colemanite (CaB3O4(OH)3·H2O): calculated and measured properties

Density
- calculated, r2SCAN meta-GGA: 2.45 g/cm³
- expt.: 2.42 g/cm³ (colemanite, monoclinic)
- expt.: 2.4194 g/cm³ (colemanite, 298 K, X-ray density, X-ray diffraction)
- expt.: 2.419 g/cm³ (colemanite, 298 K)